compound  space group  system  theory  vacancy-induced change in total magnetic moment [Bohr magnetons]
FePtSi  Pnma  neutral Fe vacancy  r2SCAN  2.45
MgAl2O4 spinel  Fd-3m  neutral O vacancy  r2SCAN  0.00
Li3Mn3O8  P4332  neutral O vacancy  r2SCAN  2
CuAgO2  R-3m, #166  neutral O-site vacancy (VO)  r2SCAN  3.98
Ca3VO4  I4/mmm  neutral V vacancy  r²SCAN+U  1
VMgO2  R-3m, #166  neutral vanadium-site vacancy (v_V)  r²SCAN+U  1
NiPd4  I4/mmm  neutral Ni vacancy  r2SCAN  -0.75
MnSb2O6  P321, #150  neutral O-site vacancy (VO)  r²SCAN+U  0.00
Zr2GeO6  I41/a  neutral O vacancy  r2SCAN  0.00
Hf3TaNi4InSn3  P-42m  neutral Ni vacancy  r2SCAN  0.00
Pd3NiSc4  Im-3m, #229  neutral Ni-site vacancy (VNi)  r2SCAN  0.00
Mo6ThSe3S5  R3, #146  neutral Se-site vacancy (VSe)  r²SCAN+rVV10  0.00
ZrMgN2  I41/amd, #141  neutral N-site vacancy (VN)  PBEsol  0.00
Li18CaMg2Hf6Zr6N24  C2/m  neutral N vacancy  r2SCAN  0.00
Th3MnSi5  Fdd2  neutral Mn vacancy  r2SCAN  2.93
NiTeO3  P6322, #182  neutral O-site vacancy (VO)  r²SCAN+U  0.00